Calculated properties

## the reaction CH3C(CH2)O* → CH3CCH2* + O* on Mo(110)
rev-vdW-DF2 results
remark: this method missed its lab check
activation energy from the adsorbed reactant: 0.65 eV

## *CHCHCHCHCH → *CHCHCHCHC + *H over Co(0001)
optB88-vdW//rev-vdW-DF2 results
remark: the same calculation in rev-vdW-DF2 missed its lab check
activation energy from the adsorbed reactant: 0.32 eV

## the reaction Ta(NH2)Br2* → TaBr2* + NH2* on N-terminated ε-TaN(10-11)
optB88-vdW//rev-vdW-DF2 results
remark: the same calculation in rev-vdW-DF2 missed its lab check
activation energy from the adsorbed reactant: 0.76 eV

## surface reaction SiH4(ad) → SiH3(ad) + H(ad) on the Si termination of C54-TiSi2(111) in the presence of 10.3 preadsorbed Cl atoms per nm², lateral cell area: 1.36 nm²
rev-vdW-DF2 results
remark: this method missed its lab check on clean surfaces' barriers; the surface itself rearranges; the layer rearranges into a lower form than its reference; the layer has a lower arrangement that the search missed; counts from the reactant's rearranged layer; the top may be too high, as its layer is in a higher form than the reactant's; may include a further rebuilding of the surface
activation energy from the adsorbed reactant: 0.99 eV

## reaction RuCp2* → Ru(cyclo[CCHCHCHCH])(Cp)* + H* on Ru(0001) precovered with 5.0 O per nm², lateral cell area: 1.59 nm²
r2SCAN+rVV10//rev-vdW-DF2 results
remark: the same calculation in rev-vdW-DF2 missed its lab check on clean surfaces' barriers
activation energy from the adsorbed reactant: 0.31 eV
transition-state energy relative to that on the clean surface, both referenced to the gas phase: 0.18 eV

## reaction Co(acac)2* → Co(acac)* + acac* on Si-terminated CoSi2(111), acac: acetylacetonate
optB88-vdW//rev-vdW-DF2 results
remark: the same calculation in rev-vdW-DF2 missed its lab check; DFT didn't follow the whole path
activation energy from the adsorbed reactant: 0.65 eV
transition-state energy relative to the gas-phase reactant: -1.34 eV

## IrO(acac)* → IrO* + acac* on Ir(211), acac: acetylacetonate
rev-vdW-DF2 results
remark: this method missed its lab check; the barrier may be too low, as DFT didn't follow the whole path
activation energy from the adsorbed reactant: 0.53 eV

## elementary step CH3NH2* + * → CH3NH* + H* on Al3Ta(110) with Al termination
RPBE//rev-vdW-DF2 results
activation energy from the adsorbed reactant: 1.29 eV
transition-state energy relative to the gas-phase reactant: 0.68 eV

## surface decomposition of CCCHCCF* to CCCHCC* + F* on the Al termination of θ-CuAl2(001)
optB88-vdW//rev-vdW-DF2 results
remark: the same calculation in rev-vdW-DF2 missed its lab check
activation energy from the adsorbed reactant: 0.41 eV

## CH3NH2(ads) → CH3(ads) + NH2(ads) on NiSi(010) (Ni–Si termination, axis order b < a < c)
RPBE//rev-vdW-DF2 results
activation energy from the adsorbed reactant: 2.00 eV
transition-state energy relative to the gas-phase reactant: 1.25 eV

## reaction dmap* → CH3N(CH3)CHCH(CH3)O* + H* on Si-terminated NiSi2(111), dmap: 1-dimethylamino-2-propoxide
rev-vdW-DF2 results
remark: this method missed its lab check; the barrier may be too low, as DFT didn't follow the whole path
activation energy from the adsorbed reactant: 1.40 eV

## reaction cyclo[CH2CH2CH2CHCHCH]* → chd* + H* on Si-terminated TiSi(210) (axes b < c < a), chd: 1,3-cyclohexadiene
r2SCAN+rVV10//rev-vdW-DF2 results
remark: the same calculation in rev-vdW-DF2 missed its lab check
activation energy from the adsorbed reactant: 0.88 eV

## bond scission in CHOH* yielding COH* + H* on hexagonal MoSi2(10-11) terminated by Si atoms
rev-vdW-DF2 results
remark: this method missed its lab check; the barrier may be too low, as DFT didn't follow the whole path
activation energy from the adsorbed reactant: 0.76 eV

## reaction Ni(acac)* → Ni(CH3C(O)CHC(CH2)O)* + H* on Ni(111), acac: acetylacetonate
rev-vdW-DF2 results
remark: this method missed its lab check
activation energy from the adsorbed reactant: 0.46 eV

## reaction Zn(hfac)* → Zn* + hfac* on Rh(111), hfac: hexafluoroacetylacetonate
rev-vdW-DF2 results
remark: this method missed its lab check
activation energy from the adsorbed reactant: 0.21 eV

## reaction WH2Cp2* → WHCp2* + H* on W(110)
optB88-vdW//rev-vdW-DF2 results
remark: the same calculation in rev-vdW-DF2 missed its lab check; the barrier may be far too high, as the path may not begin at the reactant's lowest pose; it probably has a faster way to split
activation energy from the adsorbed reactant: 0.59 eV
transition-state energy relative to the gas-phase reactant: -4.21 eV

## *AlH2Cl → *AlH2 + *Cl over Cu(111)
r2SCAN+rVV10//rev-vdW-DF2 results
remark: the same calculation in rev-vdW-DF2 missed its lab check
activation energy from the adsorbed reactant: 0.48 eV
transition-state energy relative to the gas-phase reactant: -1.63 eV

## elementary step CH2CCH2* + * → CH2CCH* + H* on RuAl(100) with Al termination
rev-vdW-DF2 results
remark: this method missed its lab check
activation energy from the adsorbed reactant: 1.31 eV
transition-state energy relative to the gas-phase reactant: -0.46 eV

## reaction cyclo[CH2CH2CH2CHCHCH]* → chd* + H* on Si-terminated Mo3Si(110), chd: 1,3-cyclohexadiene
optB88-vdW//rev-vdW-DF2 results
remark: the same calculation in rev-vdW-DF2 missed its lab check
activation energy from the adsorbed reactant: 1.20 eV

## reaction Ti(N(CH3)2)Cl* → TiCl* + N(CH3)2* on Al-terminated γ-TiAl(110)
RPBE//rev-vdW-DF2 results
remark: may include the slab's own magnetism
activation energy from the adsorbed reactant: 1.17 eV

## Hf(NH2)I4(ads) → Hf(NH)I4(ads) + H(ads) on HfN(100) with mixed Hf/N termination
rev-vdW-DF2 results
remark: this method missed its lab check; the program warned about an electronic state
activation energy from the adsorbed reactant: 1.28 eV

## splitting of CH2CO* into co-products CH2* and CO* on the (111) face of platinum
r2SCAN+rVV10//rev-vdW-DF2 results
remark: the same calculation in rev-vdW-DF2 missed its lab check
activation energy from the adsorbed reactant: 0.96 eV
transition-state energy relative to the gas-phase reactant: -1.15 eV

## SiCl4* ⟶ SiCl3* + Cl* at the Si-terminated (011) facet of RhSi (MnP structure type, lattice constants b < a < c)
rev-vdW-DF2 results
remark: this method missed its lab check
activation energy from the adsorbed reactant: 0.88 eV
transition-state energy relative to the gas-phase reactant: 0.45 eV

## MoO(NH2)Cl2* dissociation to MoO(NH)Cl2* and H* on the Mo/N termination of β-Mo2N(001)
RPBE//rev-vdW-DF2 results
activation energy from the adsorbed reactant: 1.44 eV